Simulation summary

hexagonal NiSb (10-10) on trigonal ZrS₂ (0001)
functional: r2SCAN+rVV10 with HSE06 band edges
remark: this method failed a lab check: a barrier's change between two metals on one substrate
electron injection barrier: 0.255 eV
hole injection barrier: 1.42 eV

CrPt on amorphous SiO2
functional: DFT (r2SCAN)
remark: a learned potential made the glass
effective work function: 4.47 eV
metal work function after separation from the dielectric: 4.50 eV
unrelaxed work of separation: 1.12 J/m^2

β-BaCu₄S₃ (010)/tetragonal PtS (112) heterointerface
functional: r2SCAN+rVV10 with HSE06 band edges
valence-band edge of BaCu₄S₃ above that of PtS: 0.365 eV
conduction-band edge of BaCu₄S₃ above that of PtS: -0.335 eV

anti-bixbyite Mg₃P₂ (110)/cubic ZnSe (110) heterointerface
functional: r2SCAN+rVV10 with HSE06 band edges
valence-band edge of Mg₃P₂ above that of ZnSe: 0.0490 eV
conduction-band edge of Mg₃P₂ above that of ZnSe: -0.0614 eV